Simulation summary

At the HSE level, a nitrogen substitutional on oxygen adjacent to a gallium vacancy defect in beta-gallia (charge +3, spin 1/2, on the Ga site with 4 O at a mean 1.84 Å and the O site with 3 Ga at a mean 1.91 Å, about Cs symmetry, nucleus: Ga with 5 O at 1.89 to 2.04 Å, 3.22 Å from the atom with the most spin) (remark: the isotropic part lacks core polarization) shows an A_iso(⁶⁹Ga) of 10.3 MHz and a ⁶⁹Ga anisotropic hyperfine parameter b (A∥ = a + 2b) of 1.51 MHz.
According to scalar-relativistic PBE0, a neutral I atom interacting with a neutral Au atom in vacuum (lowest-lying state found, unrestricted orbitals) (remark: unlike r2SCAN's) has a net number of unpaired electrons at 0.6 Å of 2, a net number of unpaired electrons at 0.7 Å of 2 and a net number of unpaired electrons at 0.9 Å of 2.